DFT results

* substitutional P on a Ti site at the C54 TiSi2(001)/bilayer graphene coincidence interface, one solute atom per 0.59 nm², matched at 1:4 surface cells, rotated by 0.1°, graphene strained by -2.8% and -3.4%, with a the shortest axis and c the longest: r2SCAN+rVV10 (remark: not checked against measurements; an idealized interface, with no sites tried inside the graphene; may depend strongly on the coverage; the fracture surfaces are metastable) E_seg,FS (substitutional site in bulk TiSi2, solute on the TiSi2 fracture surface, negative if favourable) -3.85 eV